Calculations on a Ga atom (bonded to 4 O at 1.83 to 1.91 Å) in amorphous form of Ga2O3 (defect-free, melt-quenched sample 2) with HSE06 on r²SCAN geometries (remark: such values missed their lab check; a learned potential made the glass) yield a quadrupole coupling C_Q of ⁷¹Ga of 16.6 MHz.
Calculations on a Ga atom (bonded to 4 O; 3.24 Å from the defect) at interstitial H (charge +1; as a hydroxyl; nearest metals Ga at 2.4 Å, Ga at 2.5 Å, Zn at 2.7 Å, Ga at 3.0 Å and Ga at 3.1 Å) in amorphous form of InGaZnO4 with LAK on r²SCAN geometries (remark: such values missed their lab check; a learned potential made the glass) yield a quadrupole coupling C_Q of ⁷¹Ga of 10.4 MHz.
Calculations on a Ga atom (bonded to 4 O at 1.81 to 1.90 Å) (the higher in coupling of 2 such) in amorphous indium gallium zinc oxide with an atomic ratio of In:Ga:Zn = 1:3:2 (defect-free, melt-quenched sample 7) with r2SCAN (remark: such values missed their lab check; a learned potential made the glass) yield a quadrupole coupling C_Q of ⁷¹Ga of 19.6 MHz and a field-gradient asymmetry η of 0.26.